First-principles data

InGaZnO4 (R3m) with Sn on 11.1% of the Ga sites (1.4×10²¹ cm⁻³) (crystal with Ga and Zn in separate layers, periodic array of neutral dopants, at the undoped r2SCAN lattice, no spin-orbit coupling) was studied in LAK on r2SCAN geometries (remark: not checked against measurements), where its height of the Fermi level above the conduction band bottom in the undoped crystal with the same free-electron density and a uniform neutralising background equals 1.312 eV. Within DFT-r2SCAN, rhombohedral (R3m) InGaZnO4 in which 6.25% of the Zn is replaced by Si ([Si] = 7.7×10²⁰ cm⁻³) (Ga and Zn ordered into separate layers, periodic C1h impurity centers in the neutral charge state, lattice vectors from r2SCAN before doping, SOC off) (remark: not checked against measurements) is found to have a height of the Fermi level above the conduction band bottom in the undoped crystal with the same free-electron density and a uniform neutralising background of 1.423 eV. Within HSE06 on r2SCAN geometries, Zn-site-doped ZnO (P63mc, [Si]/([Si]+[Zn]) = 2.78%, N_Si = 1.2×10²¹ cm⁻³) (periodically repeated neutral dopants, lattice constants fixed at the undoped r2SCAN values, no SOC) (remark: not checked against measurements) is found to have a height of the Fermi level above the conduction band bottom in the undoped crystal with the same free-electron density and a uniform neutralising background of 1.751 eV. ZnO (P63mc) with La on 2.78% of the Zn sites (1.2×10²¹ cm⁻³) (periodic array of neutral dopants, at the undoped r2SCAN lattice, no spin-orbit coupling) was studied in HSE06 on r2SCAN geometries (remark: not checked against measurements), where its height of the Fermi level above the conduction band bottom equals 1.181 eV. In2O3:F (Ia-3, 4.17% of O sites, [F] = 1.9×10²¹ cm⁻³) (periodically repeated neutral dopants, lattice constants fixed at the undoped r2SCAN values, no SOC) was studied in HSE06 on r2SCAN geometries (remark: not checked against measurements), where its height of the Fermi level above the conduction band bottom equals 1.759 eV. Within DFT-r2SCAN, 4H-SiC (P63mc) with Sb on 6.25% of the Si sites (3.0×10²¹ cm⁻³) (periodic array of neutral dopants, site beside 4 C (quasi-cubic), at the undoped r2SCAN lattice, site symmetry 3m, no spin-orbit coupling) (remark: not checked against measurements; another form is close in energy, and other methods may prefer it; the Fermi level is uncertain) is found to have a height of the Fermi level above the conduction band bottom of 0.525 eV. Within LAK on r2SCAN geometries, β-Ga2O3 (C2/m) with 5.56% Br occupancy of the O sublattice (N_Br = 3.2×10²¹ cm⁻³) (periodic array of neutral dopants, site beside 3 Ga (1 of them tetrahedral), at the undoped r2SCAN lattice, no spin-orbit coupling) (remark: not checked against measurements; forms that distort the whole host were lower) is found to have a height of the Fermi level above the conduction band bottom in the undoped crystal with the same free-electron density and a uniform neutralising background of 1.889 eV. heavily doped InAs (F-43m) with 1.56% substitution of In by Sn ([Sn] = 2.8×10²⁰ cm⁻³) (periodic impurity array (q = 0), undoped r2SCAN+rVV10 latt. params., w/o SOC) was studied in DFT-r2SCAN (remark: not checked against measurements; the sampled k-points may miss some valleys), where its height of the Fermi level above the conduction band bottom in the undoped crystal with the same free-electron density and a uniform neutralising background equals 1.201 eV. Within DFT-r2SCAN, β-Ga2O3 (C2/m) with 4.17% Ge occupancy of the Ga sublattice (N_Ge = 1.6×10²¹ cm⁻³) (charge-neutral periodic doping, site bonded to 4 oxygen atoms, cell fixed to the undoped r2SCAN lattice, dopant site symmetry m, no spin-orbit interaction) (remark: not checked against measurements; another form is close in energy, and other methods may prefer it) is found to have a height of the Fermi level above the conduction band bottom of 1.338 eV. InGaZnO4:Hf (R3m, 11.1% substitution on the In site, [Hf] = 1.4×10²¹ cm⁻³) (Ga and Zn ordered into separate layers, periodic C1h impurity centers in the neutral charge state, lattice vectors from r2SCAN before doping, SOC off) was studied in HSE06 on r2SCAN geometries (remark: not checked against measurements; another form is close in energy, and other methods may prefer it), where its height of the Fermi level above the conduction band bottom in the undoped crystal with the same free-electron density and a uniform neutralising background equals 1.374 eV. InGaZnO4 (R3m) with Zr on 11.1% of the Ga sites (1.4×10²¹ cm⁻³) (crystal with Ga and Zn in separate layers, periodic array of neutral dopants, at the undoped r2SCAN lattice, no spin-orbit coupling) was studied in HSE06 on r2SCAN geometries (remark: not checked against measurements), where its εF − εc for rigid undoped-host bands at matched electron concentration equals 1.329 eV and its DOS(EF) of the pristine host under equivalent rigid-band electron doping equals 2e+21 per eV per cm³. Within LAK on r2SCAN geometries, rhombohedral (R3m) InGaZnO4 in which 4% of the Ga is replaced by Sn ([Sn] = 4.9×10²⁰ cm⁻³) (Ga and Zn ordered into separate layers, periodic impurities in the neutral charge state, lattice vectors from r2SCAN before doping, SOC off) (remark: not checked against measurements) is found to have an εF − εc for rigid undoped-host bands at matched electron concentration of 0.762 eV and a DOS(EF) of the pristine host under equivalent rigid-band electron doping of 1.2e+21 per eV per cm³. SiGe (F-43m) with Bi on 3.12% of the Ge sites (7.3×10²⁰ cm⁻³) (ordered alloy, periodic array of neutral dopants, at the undoped r2SCAN lattice, no spin-orbit coupling) was studied in HSE06 on r2SCAN geometries (remark: not checked against measurements), where its height of the Fermi level above the conduction band bottom in the undoped crystal with the same free-electron density and a uniform neutralising background equals 0.244 eV. Within TASK on r2SCAN geometries, β-Ga2O3 (C2/m) with Cl on 2.78% of the O sites (1.6×10²¹ cm⁻³) (periodic array of neutral dopants, site beside 3 Ga (1 of them tetrahedral), at the undoped r2SCAN lattice, site symmetry m, no spin-orbit coupling) (remark: not checked against measurements) is found to have an εF − εc for rigid undoped-host bands at matched electron concentration of 1.279 eV and a DOS(EF) of the pristine host under equivalent rigid-band electron doping of 2.4e+21 per eV per cm³. heavily doped InP (F-43m) with 3.7% substitution of P by S ([S] = 7.3×10²⁰ cm⁻³) (periodic impurity array (q = 0), undoped r2SCAN+rVV10 latt. params., w/o SOC) was studied in LAK on r2SCAN geometries (remark: not checked against measurements), where its εF − εc for rigid undoped-host bands at matched electron concentration equals 0.840 eV and its DOS(EF) of the pristine host under equivalent rigid-band electron doping equals 5.9e+21 per eV per cm³. Ge-substituted GaN (P63mc, Ga-site dopant fraction 2.08%, dopant density 9.2×10²⁰ cm⁻³) (periodically repeated neutral dopants, lattice constants fixed at the undoped r2SCAN values, no SOC) was studied in LAK on r2SCAN geometries (remark: not checked against measurements), where its height of the Fermi level above the conduction band bottom in the undoped crystal with the same free-electron density and a uniform neutralising background equals 1.137 eV.